DFT results

crystal	case	functional	remark	minimum E_seg with respect to an equivalent bulk NiSi site (negative if bound) [eV]
Cu substituting for Ni at the (011) twin boundary in MnP-type NiSi	1.51 solute atoms per nm²	RPBE	not checked against measurements	-0.27